Calculated properties

Within DFT-LDA, the (11-20) surface plane of ordered In0.6Al0.4P0.8Sb0.2 (#160) (8.3 Å film) is found to have an electron affinity of 4.3 eV.